r²SCAN predicts that Sr2LuTaO6 [P21/c] has an average Bader volume of Sr of 16.4 Å³, an average Bader volume of Lu of 11.4 Å³, an average Bader volume of Ta of 8.9 Å³ and an average Bader volume of O of 14.1 Å³.
r²SCAN predicts that MgPd3In3 [R-3m] has an intraband plasma frequency of 7.08 eV, a r.m.s. Fermi speed of 9.79 ×10⁵ m/s, a resistivity–mean free path product (ρλ) of 9.95 ×10⁻¹⁶ Ω m², a smallest principal plasma frequency of 6.99 eV, a maximum plasma frequency of 7.25 eV and a ρλ along the most favorable axis of 9.39 ×10⁻¹⁶ Ω m².
r²SCAN predicts that Pd4La2SrAs4 [Pmmm, #47] has an average imaginary part of the interband relative permittivity (800–2500 nm) of 22.
r²SCAN predicts that Ga3Rh2Ba2 [C2/m, #12] has an average Ba Bader charge of 1.12 e, an average Rh Bader charge of -1.02 e and an average Ga Bader charge of -0.07 e.